gas-phase dissociative electron attachment e⁻ + LaH(NHMe)2 → La(NHMe)2⁻ + H | B2GP-PLYP-D3(BJ)//ωB97X-D3(BJ) (remark: not checked against measurements) | E_th (thermochemical, 0 K) 2.16 eV
gas-phase dissociative ionization e⁻ + SiMe(OH) → SiMe⁺ + OH + 2 e⁻ | r²SCAN-D4//ωB97X-D3(BJ) (remark: not checked against measurements) | E_th (thermochemical, 0 K) 12.26 eV
gas-phase dissociative electron attachment e⁻ + HfCp(NMe2)3 → Hf(NMe2)3⁻ + Cp | r²SCAN-D4//ωB97X-D3(BJ) (remark: not checked against measurements) | E_th (thermochemical, 0 K) 4.04 eV
gas-phase electron-impact dissociative ionization WSF2 + e⁻ → S⁺ + WF2 + 2e⁻ | r²SCAN-D4//ωB97X-D3(BJ) (remark: not checked against measurements; a ground state's spin is unsure) | E_th (thermochemical, 0 K) 16.25 eV